DFT results

## K1 Li2 Na1 Se2 (P4mm), (001) biaxial strain, ε<sub>∥</sub> = +2%, ε<sub>⊥</sub> = 0
GW (G₀W₀@PBE) results
calculated band gap: 3.52 eV

## Cr2 I2 O1 Se1 (Pmm2)
r²SCAN+rVV10 results
calculated band gap: 0.00 eV

## rutile HfO2 (P42/mnm)
HSEsol results
calculated band gap: 5.51 eV
experimental value: HfO2 (phase not stated): band gap = 6.0 eV

## VNbO4 (Pmma), +3% uniaxial strain along [010], other dimensions held
LDA results
calculated band gap: 0.00 eV

## Ge2 Sb1 Sc1 Se5 (P3m1)
revPBE results
calculated band gap: 0.61 eV

## La2LuYO6 (Pm)
HSE03 results
calculated band gap: 5.23 eV

## As1 Ca2 K2 Sb1 (P4mm)
PBE0@PBE results
calculated band gap: 2.60 eV

## C1 Hf1 N1 W1 (R3m), under 15 GPa pressure
r²SCAN results
calculated band gap: 0.00 eV